Computed values

formula; space group; system; theory; result
RhAl0.75Mn0.25; Pm-3m; random alloy; r2SCAN; "mixing energy -37.5 meV/atom; interaction parameter -0.400 eV per shared site; density 8.48 g/cm³; volume above Vegard's law 0.1 %"
LaV0.25Fe0.75O3; Pnma; random alloy; r²SCAN+U; "mixing energy 3.3 meV/atom; interaction parameter 0.087 eV per shared site; net spin moment 0.00 μB/atom; density 6.57 g/cm³; volume above Vegard's law 0.1 %"